Relaxed structures from a DFT study of Li on Ga's site next to interstitial Li in GaN (P63mc)

They can include metastable forms, forms that only their symmetry keeps from distorting, and reference structures, such as a clean host or a free molecule. Many lattices were held, and may come from another functional. Learned potentials proposed many of the starting structures, and made any amorphous part.

A supercell with the defect (77 Ga, 2 Li and 78 N atoms, charge -1), relaxed in r2SCAN:
157
Lattice="11.1438 -2.7574 5.1846 -1.592 -8.2721 10.3692 6.3679 -5.5148 -10.3692" pbc="T T T"
N 7.959 -6.434 -8.422
Ga 6.37 -7.359 -7.766
N 6.369 -7.363 -5.817
N 12.731 -7.354 -5.827
N 9.55 -7.349 -5.829
N 4.776 -4.602 -5.815
Ga 4.776 -6.446 -5.175
Ga 7.953 -6.442 -5.171
Ga 11.143 -6.432 -5.188
Ga 6.36 -9.204 -5.12
N 9.63 -9.168 -3.255
N 6.427 -9.22 -3.203
N 12.755 -9.188 -3.24
N 15.93 -9.195 -3.234
N 4.782 -6.449 -3.225
N 7.959 -6.433 -3.221
N 11.151 -6.426 -3.234
N 3.195 -3.695 -3.23
N 6.369 -3.679 -3.229
Ga 8.057 -10.059 -2.656
Ga 11.181 -10.114 -2.59
Ga 14.34 -10.11 -2.595
Ga 6.364 -7.414 -2.588
Ga 12.739 -7.351 -2.595
Ga 15.913 -7.363 -2.581
Ga 9.558 -7.336 -2.596
Ga 4.785 -4.619 -2.593
Ga 7.959 -4.599 -2.588
Li 6.004 -10.818 -1.87
N 6.358 -12.846 -0.668
N 7.937 -10.116 -0.668
N 14.325 -10.092 -0.658
N 4.788 -10.118 -0.584
N 11.143 -10.112 -0.639
N 9.547 -7.357 -0.642
N 3.18 -7.345 -0.641
N 6.368 -7.341 -0.626
N 12.732 -7.349 -0.642
N 4.776 -4.592 -0.637
N 7.965 -4.59 -0.635
N 11.137 -4.599 -0.643
N 3.184 -1.834 -0.639
Ga 7.963 -11.953 -0.002
Ga 11.146 -11.954 0.006
Ga 4.738 -11.936 0.032
Ga 14.298 -11.933 0.012
Ga 3.211 -9.206 -0.038
Ga 6.337 -9.168 0.031
Ga 9.538 -9.2 -0.008
Ga 12.738 -9.189 0.009
Ga 4.769 -6.435 -0.004
Ga 7.956 -6.43 0
Ga 11.139 -6.437 -0.001
Ga 14.328 -6.441 0.001
Ga 3.183 -3.676 0.001
Ga 6.37 -3.677 0.001
Ga 1.59 -0.903 -0.008
N 14.148 -11.847 1.885
N 3.178 -9.188 1.947
N 9.541 -9.193 1.946
N 9.55 -14.707 1.954
N 4.768 -11.963 1.983
N 7.94 -11.95 1.951
N 11.094 -11.948 1.953
N 6.375 -9.183 1.983
N 12.711 -9.152 1.955
N 1.588 -6.431 1.953
N 4.773 -6.435 1.954
N 7.959 -6.429 1.955
N 11.131 -6.433 1.951
N 3.18 -3.677 1.954
N 6.367 -3.675 1.953
N 9.547 -3.669 1.958
Li 15.688 -12.734 2.393
Ga 6.36 -12.873 2.602
Ga 9.533 -12.866 2.595
Ga 12.723 -12.845 2.579
Ga 4.768 -10.108 2.582
Ga 7.96 -10.113 2.598
Ga 11.143 -10.11 2.583
Ga 14.305 -10.112 2.58
Ga 3.178 -7.358 2.586
Ga 9.546 -7.357 2.589
Ga 6.369 -7.345 2.599
Ga 12.728 -7.34 2.596
Ga 1.586 -4.596 2.601
Ga 4.775 -4.596 2.585
Ga 7.964 -4.588 2.591
Ga 11.127 -4.602 2.588
Ga 3.182 -1.836 2.588
Ga 6.378 -1.832 2.587
N 9.547 -12.866 4.549
N 12.728 -12.867 4.544
N 1.599 -10.119 4.538
N 4.778 -10.114 4.544
N 11.142 -10.108 4.542
N 3.186 -7.356 4.544
N 9.554 -7.353 4.543
N 12.734 -7.346 4.549
N 1.596 -4.597 4.55
N 4.784 -4.598 4.536
N 7.963 -4.599 4.545
N 11.146 -4.593 4.542
N 14.316 -15.63 4.553
N 6.37 -12.874 4.554
N 7.965 -10.113 4.55
N 6.371 -7.351 4.552
Ga 12.731 -14.701 5.178
Ga 4.777 -11.953 5.185
Ga 7.958 -11.95 5.193
Ga 11.148 -11.948 5.182
Ga 3.187 -9.194 5.181
Ga 6.37 -9.194 5.181
Ga 9.555 -9.191 5.191
Ga 12.737 -9.192 5.182
Ga 1.591 -6.437 5.185
Ga 4.775 -6.435 5.181
Ga 7.965 -6.435 5.188
Ga 11.144 -6.432 5.19
Ga 3.194 -3.674 5.163
Ga 6.373 -3.677 5.178
Ga 9.553 -3.673 5.183
N 12.737 -14.708 7.136
N 7.958 -11.944 7.143
N 11.142 -11.946 7.138
N 3.191 -9.195 7.136
N 6.372 -9.198 7.132
N 9.553 -9.187 7.141
N 1.597 -6.438 7.145
N 4.779 -6.434 7.132
N 7.963 -6.436 7.138
N 11.141 -6.436 7.14
Ga 0.002 -7.46 7.712
Ga 9.55 -12.862 7.774
Ga 12.74 -12.866 7.766
Ga 1.615 -10.138 7.777
Ga 4.783 -10.114 7.778
Ga 7.966 -10.105 7.787
Ga 11.142 -10.107 7.782
Ga 3.189 -7.354 7.777
Ga 6.369 -7.359 7.771
Ga 9.551 -7.352 7.804
N 4.778 -10.111 9.731
N 7.97 -10.1 9.736
N 11.146 -10.115 9.733
N 3.183 -7.356 9.729
N 6.352 -7.361 9.707
N 9.543 -7.345 9.747
Ga 11.146 -11.963 10.346
Ga 7.963 -11.933 10.377
Ga 3.187 -9.192 10.372
Ga 6.375 -9.186 10.374
Ga 9.562 -9.176 10.433
N 11.162 -12.027 12.299
N 6.373 -9.187 12.324
N 9.604 -9.226 12.349
Ga 8.004 -10.071 12.96
